Compound	Symmetry	Case	Method	Surface formation energy [J/m²]
Ag3Cd3In	Ama2	(011) surface	PBEsol	0.79
trigonal HgGe4Te5	P3m1	(01-12) facet	r2SCAN+rVV10	0.40